orthorhombic TiSiO₄ (space group Cmmm), -0.75% uniaxial strain along [100] by r²SCAN0 → computed E_gap 3.7 eV